Simulation summary

With PBEsol, we obtain for the (100) surface of Zr2CoGa (P21/m) (10.2 Å film) a density of states within about 0.2 eV of the Fermi energy of 0.660 states/eV per atom.